Calculated properties

BiNb₂PS₄ (P3̄m1) was studied in PET-OMAD-S (machine-learned potential), where its B0 equals 88 GPa.
As measured, unstrained SiC (cubic, F-43m) has a smallest direct gap of 6.0 eV (300 K). Within PBEsol, 4H-carborundum (-4.5% biaxial strain in the (0001) plane) is found to have a computed direct gap Eg,dir of 2.946 eV.